compound  system  method  remark  result
N₂H₄* dissociation to NH₂NH* + H* on O/Mo(110) with 10.7 O atoms/nm²  1.12 nm² cell  harmonic transition-state theory on rev-vdW-DF2  this method missed its lab check on clean surfaces' barriers; the layer has a lower arrangement that the search missed; the barrier may be too high, as the path starts above the reactants' lowest state  log10 of the forward rate coefficient in s⁻¹ at 200 °C 3.4; log10 of the forward rate coefficient in s⁻¹ at 300 °C 5.0; log10 of the forward rate coefficient in s⁻¹ at 400 °C 6.1
the reaction BH2* → BH* + H* on Ru(0001)  -  harmonic transition-state theory on r²SCAN+rVV10//rev-vdW-DF2  the same calculation in rev-vdW-DF2 missed its lab check on barriers  log10 of the forward rate coefficient in s⁻¹ at 200 °C 11.8; log10 of the forward rate coefficient in s⁻¹ at 300 °C 12.2; log10 of the forward rate coefficient in s⁻¹ at 400 °C 12.5; 300 °C reverse rate constant per site at unit coverages, log10(k/s⁻¹) 11.3